Calculated properties

We ran transition-state theory on r2SCAN+rVV10 on the reaction O-Si(SiCl3)Cl2* + NH3 → O-SiCl2(NH2)* + SiHCl3 (co-reactant's ligand exchange; following O-H* + Si2Cl6 → O-Si(SiCl3)Cl2* + HCl; the grafted Si is bonded to one O of the surface; SiCl3 = trichlorosilyl) on hydroxylated α-cristobalite SiO₂(101) (single silanols, 4.9 OH/nm²) (1.63 nm² supercell) (remark: this method missed its lab check on barriers) and found that its log10 of the barrier-crossing rate in s⁻¹ per vacant site from the gas phase at 100 °C and 1 Torr is -6.3, its log10 of the barrier-crossing rate in s⁻¹ per vacant site from the gas phase at 200 °C and 1 Torr is -4.8, its log10 of the barrier-crossing rate in s⁻¹ per vacant site from the gas phase at 300 °C and 1 Torr is -3.7, its log10 of the barrier-crossing rate in s⁻¹ per vacant site from the gas phase at 400 °C and 1 Torr is -3.0, its log10(k_f/s⁻¹) at 100 °C starting from the adsorbed pre-reaction complex is -3.0 and its log10(k_f/s⁻¹) at 200 °C starting from the adsorbed pre-reaction complex is 0.3.
We ran transition-state theory on RPBE//r2SCAN+rVV10 on the reaction PCl3(g) → PCl2* + Cl* (dissociative adsorption) at the two atoms of one dimer (bare Ge and bare Ge) on otherwise H-saturated Ge(001)(2×1) (2.56 nm² surface cell) (remark: r2SCAN+rVV10 missed its lab check on barriers; a higher saddle may lie on the way) and found that its log10 r (r in s⁻¹ per free site), from the gas phase at 1 Torr and 300 °C is -3.6, its log10 r (r in s⁻¹ per free site), from the gas phase at 1 Torr and 400 °C is -2.9 and its log10 r (r in s⁻¹ per free site), from the gas phase at 1 Torr and 500 °C is -2.3.